According to DFT-PBEsol, orthorhombic Sn2GeSiO8 in Imm2 has a computed widest DOS gap near the Fermi level EF of 1.677 eV and a computed highest occupied to lowest unoccupied eigenvalue gap of 1.677 eV.